DFT results

Formula & Space group & System & Method & Remark & Result \\
\hline
Rb2CuAuC4 & P4/mmm & 2 + 2 superlattice & r2SCAN+D3(BJ) & doubtful: it includes the strain energy of another functional's geometry & ΔE$_f$ 0.20 eV atom⁻¹ \\
Cu6InSn & P-6m2 & 1 + 1 superlattice & hybrid DFT (HSE06) & - & electronic density of states near the Fermi level (within about 0.4 eV) 0.220 states/eV per atom \\
WSiO4 & I41md & - & DFT (PBEsol) & - & average volume per atom 9.4 Å^3/atom \\
orthorhombic ordered Mo$_{0.5}$W$_{0.5}$Co$_4$Pt & Pmn2$_1$, No. 31 & m/n superlattice, m = 2, n = 2 & DFT (r2SCAN) & doubtful & mean W–neighbor distance (16 nearest neighbors) 2.781 Å \\